PET-MAD-S 1.6 (machine-learned potential) gives CuAlSSe (space group R3m) a formation enthalpy of -0.80 eV atom⁻¹. HSE06@PBE gives GeSiO₄ (space group Cmmm, no. 65) ((001) in-plane biaxial strain of +0.8%) a calculated E_gap of 4.93 eV. PBEsol predicts that AlNb₆SiC₄ (space group P6̄m2, no. 187) has a formation enthalpy of -0.63 eV atom⁻¹. PBEsol predicts that PbAu₂PSb (space group Amm2, no. 38) (uniaxial strain ∥ [010]: +3.6%) has a mean atomic volume of 25.9 A^3/atom. PBEsol gives SnTiCa₂O₆ (space group P4/mmm, no. 123) a formation enthalpy of -2.65 eV atom⁻¹. PBEsol predicts that Al₂CuCo₂Rh (space group P4̄m2, no. 115) has a formation enthalpy of 0.11 eV atom⁻¹. LDA gives MoTiTe₄ (space group C2/m, no. 12) (remark: doubtful: it includes the strain energy of another functional's geometry) a formation enthalpy of -0.37 eV atom⁻¹. r2SCAN gives Al₂Cu₃Co₃ (space group R3̄m, no. 166) a net magnetization of 0.50 Bohr magnetons per atom. LDA (VWN) predicts that PtNbTi₂ (space group Fm3̄m, no. 225) has a density of states within about 0.2 eV of the Fermi energy of 0.958 states/eV per atom and an average electron speed at the Fermi level of 2.848 10⁵ m/s. HSE06@PBE predicts that SnGe₃O₈ (space group Immm, no. 71) (+2.4% [010] uniaxial strain, lateral dimensions fixed) has a calculated E_gap of 2.72 eV. PET-OMat-S (machine-learned potential) predicts that VHfS₄ (space group P4̄m2, no. 115) has a mean atomic volume of 18.9 A^3/atom. PBEsol gives Sn₂K₂Se₅ (space group C2/c, no. 15) (under an applied pressure of 4.5 GPa) (remark: doubtful: the k-points may have missed a band edge, or a crossing of bands) a calculated E_gap of 0.83 eV. PBEsol gives AlGaN₂ (space group P3m1, no. 156) a direction-averaged hole mass m_h (harmonic mean) of 0.620 m0. PBE predicts that In6PAs4Sb (space group P3m1) (-1.2% uniaxial strain along [0001]) has an E_strain of 1.195 meV per atom and a uniaxial tensile stress (negative in compression) of -0.968 GPa. GFN1-xTB (tight binding) predicts that Si₂CGe (space group P3m1, no. 156) ((0001) in-plane biaxial strain of -3%) has a density of states within about 0.4 eV of the Fermi energy of 0.154 states/eV per atom, an E_strain of 21.36 meV per atom and a direction-averaged in-plane stress σ_ip (positive for tension) of -6.649 GPa. PBE predicts that ScLaO₃ (space group C2/m, no. 12) has a minimum distance from O to its nearest neighbors of 1.975 Å and a largest O–ligand distance in the first coordination shell of 2.644 Å.